formula; space group; system; functional; remark; net spin moment (charge -3) [μB]
monoclinic hafnium(IV) oxide; P2₁/c; pair made of copper in an interstitial position and an indium substitutional on hafnium; HSE; "the host may rearrange around In_Hf–Cu_i(-3); some electrons of In_Hf–Cu_i(-3) may be the host's own; a lower state of In_Hf–Cu_i(-3) may be missing"; 1